Crystal; Symmetry; Method; Nearest-neighbour bond length d(Ta–N) [Å]; Nearest-neighbour bond length d(Ni–Al) [Å]
Ta3NiAl2N; Fd-3m; DFT (r2SCAN); 2.15; 2.48